Computed values

formula	symmetry	method	result
Al1 Co4 Fe3	I4_1/amd, No. 141	DFT-r2SCAN	calculated density 7.80 g cm⁻³; ΔE vs. competing phases -1 meV/atom; E_coh 4.87 eV per atom; D(E_F) 0.16 per eV per atom
Bi3 Na3 O8	Pm, No. 6	DFT-r2SCAN	calculated density 6.89 g cm⁻³; ΔE vs. competing phases 23 meV/atom; E_coh 3.67 eV per atom